{"formula": "diamond cubic Si", "sg": "Fd-3m", "case": "In on Si's site next to Zn on Si's site, charge 0, spin 1/2, about Cs symmetry", "xc": "DD-PBE0 on HSE06 geometries", "remark": "the cell is far too small for this state", "net spin on all the In atoms [electrons]": 0.02, "net spin on all the Si atoms [electrons]": 0.91, "net spin on all the Zn atoms [electrons]": 0.07}
{"formula": "bixbyite In2O3", "case": "complex formed by an In vacancy and a substitutional Sn impurity at the In site, S = 1/2 center of charge -1 and roughly C1 symmetry, on one In site coordinated by 6 O at 2.18 Å on average and another by 6 O at 2.19 Å on average", "xc": "r2SCAN on HSE06 geometries", "remark": "this charge is never the stable one", "net spin on all the In atoms [electrons]": -0.03, "net spin on all the O atoms [electrons]": 1.03, "net spin on all the Sn atoms [electrons]": 0.00}
{"formula": "zinc-blende InP", "case": "In vacancy, charge -1, spin 1, about C2v symmetry", "xc": "PBEsol on HSE06 geometries", "remark": "a lower, rearranged state exists; the ground state is unsure", "net spin on all the In atoms [electrons]": 0.13, "net spin on all the P atoms [electrons]": 1.87}